Computed values

| Compound | Symmetry | Case | experimental value | Method | Result |
|---|---|---|---|---|---|
| orthorhombic SrCaZn3 | No. 63 | - | - | r²SCAN+rVV10 | calculated band gap 0.00 eV |
| Cu2CdSiSe4 | I-42m | - | - | DFT (r2SCAN) | volume per atom 22.4 Å3/atom |
| orthorhombic CuInTeS | No. 24 | - | - | hybrid DFT (HSE06) | HSE06 BTE lattice thermal conductivity κL in the best-conducting direction at room temperature 4.95 W/mK |
| Cu2ZnSnTe2Se2 | P1 | (100) surface | - | DFT (r2SCAN) | E_surf 0.41 J/m² |
| HfCoGe | Pnma | (101) surface | - | DFT (r2SCAN) | work function φ 3.74 eV |
| tetragonal Li2ZnSiTe4 | No. 121 | - | - | DFT (r2SCAN) | bulk modulus 32 GPa |
| Zn3Se2S | Cc | (13-3) surface | - | DFT (r2SCAN) | E_surf 0.46 J/m² |
| ordoñezite (zinc antimonate) | - | - | - | an optimally tuned hybrid (PBE-based, with a spin-orbit correction) | calculated band gap indirectness (E_dir − Eg) from the optimally tuned hybrid 0.00 eV |
| cubic Ta (tantalum) | No. 229 | - | plasma energy 6.2 eV | the bands' velocities (r²SCAN, with PBEsol's spin-orbit correction) | r2SCAN plasma frequency 8.69 eV |
| monoclinic Hf3ZrN | No. 8 | - | - | r²SCAN+rVV10 | bulk modulus 140 GPa |
| tetragonal HgSnAs2 | No. 122 | - | - | r²SCAN+rVV10 | volume per atom 28.1 Å3/atom |
| HfMoP | P4/nmm | - | - | DFT (r2SCAN) | volume per atom 17.2 Å3/atom |